DFT results

H at the asymmetric 52.2° grain boundary (3 -4 0)/(2 -11 10) (Σ75) in bcc Mo, lowest arrangement found, 2.69 solute atoms per nm²
functional: PBEsol + Landauer transport
remark: the same calculation in r2SCAN missed its lab check on pure metals' clean boundaries
specific resistance added to the clean boundary's: 0.025 fΩ m²
specific resistance: 0.931 fΩ m²
mean electron reflection probability (incident from the (3 -4 0) grain): 53.4 %
mean electron reflection probability (incident from the (2 -11 10) grain): 52.7 %
Landauer conductance per area: 0.5703 ×10¹⁵ S/m²